Calculated properties

Task: estimate the r2SCAN+rVV10 result for RuSbAs (Pmn21).
Answer: E_f -0.35 eV atom⁻¹

Q: What does HSE06 give for LaBiOSe₂ (R-3m, #166)?
A: The calculated band gap is 1.69 eV.

Task: estimate the Boltzmann equation in r2SCAN result for CuMgVO₄(OH) (P2₁2₁2₁, #19) (temperature: 300) (remark: without scattering by spins).
Answer: avg. lattice thermal conductivity (LTC) at 300 K with the r2SCAN meta-GGA 3.39 W/(m K), lattice thermal conductivity along the least conductive direction at 300 K (BTE, r2SCAN) 2.96 W/(m K) and κ_ph anisotropy ratio (max/min, 300 K, r2SCAN-BTE) 1.35

Q: What does r2SCAN with the gap of HSE06, with independent particles give for La₃InO₆ (Cmc2₁, #36)?
A: The film extinction coefficient at 193 nm is 0.46 and the refractive index n of the film at 193 nm is 2.56.